Simulation summary

crystal; space group; theory; bulk modulus B [GPa]
Ba2PdPtGe6; Amm2; DFT (r2SCAN); 79
Co9AlGa2; Immm; DFT (r2SCAN); 183
ScGaAlN3; Imm2; DFT (PBEsol); 228
In4PAsSb2; P-4m2; DFT-LDA; 54
Tl2PbI2Cl2; Cm; SevenNet-0 (machine-learned potential); 7
Zr8AgAuIn2; C2/m; hybrid DFT (HSE06); 98
AgFeSb; P4/nmm; PET-OMat-S (machine-learned potential); 77
Zr3TiN4O2; Amm2; MACE-MPA-0 (machine-learned potential); 131
CaEu2Zn2Ga; I4mm; DFT (PBEsol); 41
MgHfGa6; P4/mmm; MACE-MPA-0 (machine-learned potential); 76
AsSe4SF; P1; rVV10; 18
CaCu4P2; R-3m; MACE-MPA-0 (machine-learned potential); 98
Sn2Ge5C; Cmm2; GFN1-xTB (tight binding); 74
MgRuCuSn; F-43m; PET-OMat-S (machine-learned potential); 118
Sc2Al3Ge; R-3m; hybrid DFT (HSE06); 95
YSbO4; Cmmm; DFT-LDA; 181
MoCd4; Im-3m; HISS; 42
NaAgLiSb; P63mc; DFT (PBEsol); 39
Ca3Mg2Cu2As4; P-3m1; PET-OMat-S+D3(BJ) (machine-learned potential); 63
BaSr3Mg2Sb3As; Cm; DFT (PBEsol); 36
Pt2B; P4/mmm; hybrid DFT (HSE06); 280
BaTi2N3; Immm; MACE-MPA-0 (machine-learned potential); 147
Sr2TlInBrCl5; P1; DFT (PBEsol); 20
Mn5Ge; P-3m1; DFT (PBEsol); 187